CuAu3 (11-20) surface (R-3m), 8.5 Å film by DFT-PBEsol => electronic density of states near the Fermi level (within about 0.2 eV) 0.339 states/eV per atom